Computed values

formula	space group	system	functional	bulk modulus K [GPa]
monoclinic InCa₅	C2/m, monoclinic	-	DFT-HSE06	20
Zn7Cu	Fmmm	-	DFT-r2SCAN	93
orthorhombic BiVTi₂Zr₄	Amm2, orthorhombic	-	MACE-MPA-0 (machine-learned potential)	88
rhombohedral Pd₄Fe₃	R3, rhombohedral	-	EAM (force field)	184
tetragonal WMo₂Ge₂	P4/mbm, tetragonal	-	DFT-r2SCAN	228
triclinic RbPH	P1, triclinic	on the lattice of CsPH	DFT-r2SCAN	6
rhombohedral PtCoTi₂Si₂	R3m, rhombohedral	on the lattice of Ti2CoNiSi2	DFT-r2SCAN	229
Sc4PtAg2Ga	R-3m	-	DFT-PBEsol	104
tetragonal GaAl₄As₅	I4̄, tetragonal	-	PET-OMat-S (machine-learned potential)	65
tetragonal AlInRh₂Fe₂Ti₂	P4̄m2, tetragonal	-	DFT-PBEsol	205
In5GaAs4Sb2	P3m1	-	DFT-PBEsol	51
orthorhombic Ga₂AuBa	Cmcm, orthorhombic	on the lattice of BaCuGa2	DFT-PBEsol	76
orthorhombic NiFe₇	Pmmm, orthorhombic	-	DFT-HSE06	142
TaRuNiSi3	R3m	-	PET-OMat-S (machine-learned potential)	171
cubic AlRu₂Nb	Pm3̄m, cubic	-	PET-OMat-S (machine-learned potential)	213
Cs2H2Te	C2/c	-	PET-OMat-S (machine-learned potential)	12
cubic WMoBa₂O₆	Fm3̄m, cubic	-	DFT-r2SCAN	177
rhombohedral ZnHg₂MgTe₄	R3m, rhombohedral	-	DFT-PBEsol	42
CaMgPb2P4	Ama2	-	MACE-MPA-0 (machine-learned potential)	36
orthorhombic Nb₂TiGe	Cmcm, orthorhombic	-	DFT-HSE06	174
orthorhombic TaZrCrC₃	Imm2, orthorhombic	-	SevenNet-0 (machine-learned potential)	247
orthorhombic Lu₂S₂Te	Immm, orthorhombic	-	PET-OMat-S (machine-learned potential)	50
monoclinic Al₂Ga₂P₃Sb	Cm, monoclinic	-	DFT-HSE06	78
orthorhombic Pt₂InYO₇	Imma, orthorhombic	-	SevenNet-l3i5 (machine-learned potential)	184